At the ωB97M-V without VV10//ωB97X-D3(BJ) level, gaseous Ti(C5Me5)H3 (name: trihydrido(pentamethylcyclopentadienyl)titanium) (remark: not checked against measurements) shows a mean static electronic polarizability of 23.2 Å³. According to ωB97M-V without VV10//ωB97X-D3(BJ), gaseous WF6(thf) (name: hexafluoro(tetrahydrofuran)tungsten) (remark: not checked against measurements) has a mean static electronic polarizability of 14.5 Å³. At the ωB97M-V without VV10//ωB97X-D3(BJ) level, gaseous As(NEt2)2(OH) (name: bis(diethylamino)(hydroxy)arsine) (remark: not checked against measurements) shows a mean static electronic polarizability of 22.6 Å³. According to ωB97M-V without VV10//ωB97X-D3(BJ), gaseous Zr(NHMe)(NMe2)3 (name: tris(dimethylamido)(methylamido)zirconium) (remark: not checked against measurements) has a mean static electronic polarizability of 25.8 Å³. At the ωB97M-V without VV10//ωB97X-D3(BJ) level, gaseous Ir(iPr-amd)(C2H4) (name: (N,N'-diisopropylacetamidinato)(ethylene)iridium) (remark: not checked against measurements) shows a mean static electronic polarizability of 26.7 Å³.